Sr3Zn (space group P4/mmm), +3% biaxial strain in the (001) plane
functional: LDA
electronic DOS in a window of about ±0.2 eV centered on the Fermi energy: 0.732 states/eV per atom
average electron speed at the Fermi level: 4.013 10⁵ m/s
strain energy: 7.564 meV atom⁻¹
avg. in-plane stress (+ = tension): 1.141 GPa